First-principles data

LaZrN2 (space group Fd-3m) was studied in r2SCAN meta-GGA, where its energy width ΔE of the transparent range above the lowest plasmon resonance equals 0.21 eV, its hyperbolic bandwidth equals 0.00 eV, its CIELAB chroma equals 48, its lightness L* equals 43, its CIE a* equals 46 and its b* equals -11. Within anisotropic Eliashberg theory in r²SCAN, beryllium (space group R-3m) (spin-orbit: if heavy) is found to have an anisotropic Eliashberg T_c (r2SCAN, with any spin-orbit correction) of 0.0 K.